Computed values

DFT-PBE run on AlNbO4 in P-4m2, tetragonal (remark: doubtful) finished: CBM effective mass = 0.72 m_0
DFT-r2SCAN run on ordered Ge0.5Si0.5O2 in P21, monoclinic finished: CBM effective mass = 0.55 m_0
DFT-PBEsol run on ordered Sn0.5Ge0.5N in Ima2, orthorhombic, +3% biaxial strain in the (010) plane finished: CBM effective mass = 0.27 m_0
PBE+D3 run on Ruddlesden-Popper Sr2SnO4 in I4/mmm, tetragonal, +1% biaxial strain in the (100) plane finished: CBM effective mass = 0.36 m_0
DFT-PBEsol run on Na2CaZnF6 in P4/mmm, tetragonal finished: CBM effective mass = 0.58 m_0
DFT-r2SCAN run on Ta3VO10 in Pm, +0.8% biaxial strain in the (001) plane (remark: doubtful) finished: CBM effective mass = 2.68 m_0
PBEsol+D3(BJ) run on Mg6ZnS7 in R-3m, rhombohedral finished: CBM effective mass = 0.40 m_0
DFT-PBEsol run on GaAl6Sb7 in I-4m2, tetragonal, +1% biaxial strain in the (001) plane, other dimensions held finished: CBM effective mass = 0.11 m_0
optB86b-vdW run on ordered W0.5Mo0.5Se2, two-dimensional crystal, +1.6% biaxial strain in its plane finished: CBM effective mass = 0.41 m_0
DFT-PBE run on ordered Cs0.5Na0.5F in R-3m, rhombohedral, +1.5% biaxial strain in the (0001) plane finished: CBM effective mass = 0.45 m_0
r2SCAN+rVV10 run on cubic TiO2 in Fm-3m, cubic finished: CBM effective mass = 0.81 m_0 [expt.: TiO2 (anatase, I41/amd): electron mass 1 m_e (approximate)]
DFT-PBEsol run on Sr2ScNbO6 in P4/mmm, tetragonal (remark: doubtful) finished: CBM effective mass = 0.42 m_0
DFT-PBEsol run on Bi2FeAlO6 in R-3, rhombohedral, +2% biaxial strain in the (0001) plane (remark: doubtful) finished: CBM effective mass = 3.00 m_0
PBEsol+D3(BJ) run on PF5 in P63/mmc, hexagonal, +4.5% shear strain between [1-100] and [0001] finished: CBM effective mass = 0.88 m_0
DFT-PBEsol run on Ag3Cu5O4 in Cm, +3% biaxial strain in the (001) plane (remark: doubtful: the gap is so narrow that the bands may be inverted) finished: CBM effective mass = 0.83 m_0
DFT-PBEsol run on PbZnS2 in Cm, +0.75% biaxial strain in the (010) plane finished: CBM effective mass = 0.20 m_0